Calculated properties

With B2GP-PLYP-D3(BJ)//ωB97X-D3(BJ), we obtain for gaseous TaHF (name: fluorohydridotantalum) (remark: not checked against measurements; spin-contaminated) an anion vertical detachment energy of 1.15 eV.
Calculations on gaseous AlH(NEtMe2) (name: (ethyldimethylamine)hydridoaluminium) with r²SCAN-D4//ωB97X-D3(BJ) (remark: not checked against measurements; more diffuse functions might bind the anion more; the ion is at best metastable) yield an anion vertical detachment energy (the anion is in loosely held pieces) of 0.51 eV.
With r²SCAN-D4//ωB97X-D3(BJ), we obtain for gaseous ReCl (name: rhenium monochloride) (remark: not checked against measurements) an anion vertical detachment energy of 1.62 eV.
Calculations on gaseous PdF2 (name: palladium difluoride) with CCSD(T)//ωB97X-D3(BJ) (remark: not checked against measurements) yield an anion vertical detachment energy of 3.97 eV.
With r²SCAN-D4//ωB97X-D3(BJ), we obtain for gaseous MnH(CO)2 (name: dicarbonylhydridomanganese) (remark: not checked against measurements) an anion vertical detachment energy of 2.14 eV.
Calculations on gaseous RuHF (name: fluorohydridoruthenium) with ωB97M-V//ωB97X-D3(BJ) (remark: not checked against measurements) yield an anion vertical detachment energy of 2.06 eV.
Calculations on gaseous MeSO3H (name: methanesulfonic acid) with ωB97M-V//ωB97X-D3(BJ) (remark: not checked against measurements; spin-contaminated) yield an anion vertical detachment energy (the anion is in loosely held pieces) of 4.04 eV.
With B2GP-PLYP-D3(BJ)//ωB97X-D3(BJ), we obtain for gaseous CrI (name: chromium monoiodide) (remark: not checked against measurements; a ground state's spin is unsure; probably a little low, as the bonds to iodine come out too short) an anion vertical detachment energy of 1.37 eV.
With B2GP-PLYP-D3(BJ)//ωB97X-D3(BJ), we obtain for gaseous Cu(NH2)2 (name: diamidocopper) (remark: not checked against measurements; the double hybrid and the other functionals disagree; an electronic state is unsure) an anion vertical detachment energy of 3.30 eV.
With ωB97M-V//ωB97X-D3(BJ), we obtain for gaseous IrI (name: iridium monoiodide) (remark: not checked against measurements; a ground state's spin is unsure; probably a little low, as the bonds to iodine come out too short) an anion vertical detachment energy of 2.01 eV.
With B2GP-PLYP-D3(BJ)//ωB97X-D3(BJ), we obtain for gaseous B(vinyl)2 (name: divinylboron) (remark: not checked against measurements) an anion vertical detachment energy of 0.78 eV.
With CCSD(T)//ωB97X-D3(BJ), we obtain for gaseous RuI4 (name: ruthenium tetraiodide) (remark: not checked against measurements; a ground state's spin is unsure; probably a little low, as the bonds to iodine come out too short) an anion vertical detachment energy of 4.08 eV.
With r²SCAN-D4//ωB97X-D3(BJ), we obtain for gaseous HfF4(NH3) (name: amminetetrafluorohafnium) (remark: not checked against measurements; the ion is at best metastable) an anion vertical detachment energy (the anion is in loosely held pieces) of 2.47 eV.
With CCSD(T)//ωB97X-D3(BJ), we obtain for gaseous HfCl(NMe2) (name: chloro(dimethylamido)hafnium) (remark: not checked against measurements) an anion vertical detachment energy of 0.72 eV.
With PBE0-D3(BJ)//ωB97X-D3(BJ), we obtain for gaseous As(NH2) (name: amidoarsenic) (remark: not checked against measurements) an anion vertical detachment energy of 0.70 eV.
Calculations on gaseous HNCO (name: isocyanic acid) with PBE0-D3(BJ)//ωB97X-D3(BJ) (remark: not checked against measurements; the ion is at best metastable) yield an anion vertical detachment energy of 0.96 eV.
Calculations on gaseous SiMe3I (name: iodotrimethylsilane) with r²SCAN-D4//ωB97X-D3(BJ) (remark: not checked against measurements; the ion is at best metastable) yield an anion vertical detachment energy (the anion is in loosely held pieces) of 2.84 eV.
Calculations on gaseous Co(O)H2 (name: dihydridooxocobalt) with PBE0-D3(BJ)//ωB97X-D3(BJ) (remark: not checked against measurements; the double hybrid and the other functionals disagree; a ground state's spin is unsure) yield an anion vertical detachment energy of 2.27 eV.
Calculations on gaseous FeH2(CO) (name: carbonyldihydridoiron) with CCSD(T)//ωB97X-D3(BJ) (remark: not checked against measurements; spin-contaminated) yield an anion vertical detachment energy of 2.13 eV.
Calculations on gaseous IrO2Br2 (name: dibromodioxoiridium) with CCSD(T)//ωB97X-D3(BJ) (remark: not checked against measurements; spin-contaminated) yield an anion vertical detachment energy of 5.35 eV.
With B2GP-PLYP-D3(BJ)//ωB97X-D3(BJ), we obtain for gaseous Rh(EtCp)(CO) (name: carbonyl(ethylcyclopentadienyl)rhodium) (remark: not checked against measurements; lacks the spin-orbit correction) an anion vertical detachment energy of 2.11 eV.
Calculations on gaseous Ta(SH) (name: (sulfanyl)tantalum) with r²SCAN-D4//ωB97X-D3(BJ) (remark: not checked against measurements) yield an anion vertical detachment energy of 1.00 eV.
Calculations on gaseous Hf(OH) (name: hydroxohafnium) with ωB97M-V//ωB97X-D3(BJ) (remark: not checked against measurements; an electronic state is unsure; not a one-electron transition, so may not be a spectrum's first strong band; more diffuse functions might bind the anion more; the ion is at best metastable) yield an anion vertical detachment energy of -0.07 eV.
Calculations on gaseous RhCp(NH3) (name: ammine(cyclopentadienyl)rhodium) with r²SCAN-D4//ωB97X-D3(BJ) (remark: not checked against measurements; the ion is at best metastable) yield an anion vertical detachment energy (the anion is rearranged) of 0.68 eV.